Computed values

orthorhombic Sr₂CuFeSn₂O₆ (Pnc2) / r2SCAN+U / highest magnetic moment on any atom: 3.87 Bohr magnetons / Js: 0.00 T / energy of the lowest non-ferromagnetic order relative to the ferromagnetic state: -217 meV per magnetic atom
hexagonal RbVBr₃ (P6₃/mmc) / r²SCAN / highest magnetic moment on any atom: 2.50 Bohr magnetons / Js: 0.00 T / energy of the lowest non-ferromagnetic order relative to the ferromagnetic state: -113 meV per magnetic atom [observed: ordered moment 1.53 μB (for V, neutron diffraction)]